Simulation summary

rev-vdW-DF2 run on atomic iodine adsorbed on the Ir(111) surface at a cyclopentadienyl precoverage of 1.9 nm⁻², cell cross-section 1.61 nm^2 (remark: the layer has a lower arrangement that the search missed) finished: closest I(ads)–Ir(surf) contact = 2.75 Å